DFT results

the reaction Rh(hfac)(CO)2* → Rh(CO)2* + hfac* on Rh(211) precovered with 5.6 O per nm², 1.78 nm² cell, hfac: hexafluoroacetylacetonate
functional: rev-vdW-DF2
remark: this method missed its lab check on clean surfaces' barriers; DFT didn't follow the whole path
activation barrier from the adsorbed reactant: 0.85 eV
energy of the transition state relative to the gas-phase reactant: -1.28 eV